glassy Ga₂O₃, Ga atom (bonded to 5 O at 1.89 to 2.00 Å), quenched, defect-free, sample ID 8 / HSE06 on r2SCAN geometries (remark: such values missed their lab check; a learned potential made the glass) / ⁷¹Ga quadrupolar coupling constant C_Q -16.9 MHz
a-GaZnO (Ga:Zn = 5:1), Ga atom (bonded to 4 O; 3.12 Å from the defect) at interstitial H (charge -1; as H on metal; nearest metals Zn at 1.7 Å, Ga at 1.7 Å, Zn at 2.8 Å, Ga at 3.1 Å and Ga at 3.1 Å) / LAK on r2SCAN geometries (remark: such values missed their lab check; a learned potential made the glass; usually not the lowest form at this charge; the sign means little, as η is near 1) / ⁷¹Ga quadrupolar coupling constant C_Q 17.9 MHz
amorphous In-Ga-Zn-O (In:Ga:Zn = 2:3:1), Ga atom (bonded to 4 O at 1.77 to 1.92 Å), quenched, defect-free, sample ID 7 / r2SCAN (remark: such values missed their lab check; a learned potential made the glass) / ⁷¹Ga quadrupolar coupling constant C_Q -26.3 MHz / electric field gradient asymmetry parameter 0.64
amorphous In-Ga oxide (In:Ga = 1:5), Ga atom (bonded to 4 O; 3.78 Å from the defect) at an O vacancy with one H 3.2 Å away (charge -1; as H on metal; the missing O was bonded to 3 Ga; the metals nearest to the vacant site are Ga at 1.6 Å, In at 1.8 Å, Ga at 2.1 Å, Ga at 3.1 Å and Ga at 3.4 Å) / r2SCAN (remark: such values missed their lab check; a learned potential made the glass; metals trap two of the electrons, and in HSE06 such forms are almost never as stable as charge +1) / ⁷¹Ga quadrupolar coupling constant C_Q -16.9 MHz / electric field gradient asymmetry parameter 0.29